Simulation summary

Formula & Symmetry & Method & Energy of formation [eV/atom] \\
\hline
Li3TaO4 & I-42m & r²SCAN & -2.6 \\
CoMnGeSi & P21, No. 4 & r²SCAN & -0.1 \\
NiTa2Si2 & C2/m, No. 12 & r²SCAN & -0.7 \\
PbNaI3 & R3c, No. 161 & r2SCAN+rVV10 & -1.0 \\